Computed values

[rev-vdW-DF2] AlHBr* on Al/Sc-terminated Al3Sc(111): shortest Al–Sc bond length between adsorbate and surface = 2.68 Å, shortest adsorbate-surface Al-Al bond length = 2.69 Å, shortest H–Sc bond length between adsorbate and surface = 2.04 Å, intra-adsorbate Al–Br bond length = 2.27 Å, intra-adsorbate Al–H bond length = 1.68 Å